First-principles data

## a 6-atom Sn cluster on Si(111), with one CH3 on each top Si atom, lowest form found, unreacted with the surface
rev-vdW-DF2 results
remark: the same calculation in r2SCAN+rVV10 missed its lab check
energy per atom to break the cluster up completely into isolated adatoms on the surface: 2.35 eV
energy required to break up into separate 4- and 2-atom clusters on the surface: 3.77 eV
energy required to break up into separate 3- and 3-atom clusters on the surface: 4.39 eV

## Sb_2 on TiN(111):F, with F in all sites of the next N layer, most stable configuration found, no reaction with the surface
PBEsol results
remark: the same calculation in r2SCAN+rVV10 missed its lab check; rests on an intact structure that is metastable against reacting with the surface; an idealized termination
energy per atom to break the cluster up completely into isolated adatoms on the surface: 1.75 eV
detachment energy of one atom to an isolated adatom: 3.51 eV

## Ir_5 cluster on the clean m-ZrO2(-111) surface, most stable configuration found, no reaction with the surface
PBEsol results
remark: the same calculation in r2SCAN+rVV10 missed its lab check; rests on an intact structure that is metastable against reacting with the surface
energy per atom to break the cluster up completely into isolated adatoms on the surface: 2.03 eV
detachment energy of one atom to an isolated adatom: 2.53 eV
energy required to break up into separate 3- and 2-atom clusters on the surface: 3.07 eV

## Au_6/SiO2(101) (α-cristobalite, 2.4 OSiMe3 nm⁻², 2.4 OH nm⁻²), most stable configuration found, no reaction with the surface
PBEsol results
remark: the same calculation in r2SCAN+rVV10 missed its lab check; may include a change of the surface itself; an atom lies within the surface; includes the cost of raising sunken adatoms to the surface
energy per atom to break the cluster up completely into isolated adatoms on the surface: 1.92 eV
detachment energy of one atom to an isolated adatom: 3.11 eV

## a 2-atom Ni cluster on Mo(110), with half a layer of O in threefold hollows (2×1), lowest form found, including any reaction with the surface
r2SCAN+rVV10 results
remark: this method missed its lab check; it reacts with the surface, and a lower structure may well be missing
energy per atom to break the cluster up completely into isolated adatoms on the surface: 0.16 eV
energy per atom above the bulk-metal reference: 1.07 eV
per-atom atomisation energy of the adsorbed cluster into gas-phase atoms, leaving the clean slab: 3.78 eV

## Ag_2/Ge(100)-p(2×2), clean, asymmetric dimers, most stable configuration found, no reaction with the surface
rev-vdW-DF2 results
remark: the same calculation in r2SCAN+rVV10 missed its lab check; may include a change of the surface itself
energy per atom to break the cluster up completely into isolated adatoms on the surface: 0.10 eV
detachment energy of one atom to an isolated adatom: 0.20 eV

## a 5-atom Ta cluster on bare ZrN(100), lowest form found, unreacted with the surface
RPBE results
remark: the same calculation in r2SCAN+rVV10 missed its lab check; the program warned about an electronic state
energy per atom to break the cluster up completely into isolated adatoms on the surface: 1.79 eV
detachment energy of one atom to an isolated adatom: 1.97 eV
energy per atom above the bulk-metal reference: 1.70 eV
per-atom atomisation energy of the adsorbed cluster into gas-phase atoms, leaving the clean slab: 5.77 eV
energy required to break up into separate 3- and 2-atom clusters on the surface: 3.12 eV

## a 2-atom Mo cluster on monolayer WS2, lowest form found, unreacted with the surface
rev-vdW-DF2 results
remark: the same calculation in r2SCAN+rVV10 missed its lab check
energy per atom to break the cluster up completely into isolated adatoms on the surface: 1.63 eV
detachment energy of one atom to an isolated adatom: 3.25 eV